{"compound": "α-cristobalite SiO2(101) surface with 4.9 single silanol groups per nm²", "system": "band of the O-H stretch of OH bonded to Ga (one mode per cell) at the reacting site after the step Ga-O-H* + HfCl4 → Ga-O-HfCl3* + HCl (earlier: GaMe3 binds at O-H and loses Me as CH4, then H2O replaces the grafted group's Me with OH, releasing CH4 (twice)), 1.6 nm² cell", "method": "rev-vdW-DF2", "remark": "not checked against measurements; the product may have lower forms", "IR band intensity per simulation cell (electric field along the surface normal) [km/mol]": 23}
{"compound": "H-saturated Si(100)-2×1 (two H per dimer, one on each Si)", "system": "band of the C-C stretch of CH bonded to two C and Ru (the lower in wavenumber of 2 such; one mode per cell) at the reacting site after the step Si-H* + RuCp2 → Si-Ru(C5H5)* + CpH, 1.2 nm² cell", "method": "r2SCAN+rVV10", "remark": "not checked against measurements; the product may have lower forms", "IR band intensity per simulation cell (electric field along the surface normal) [km/mol]": 2.7}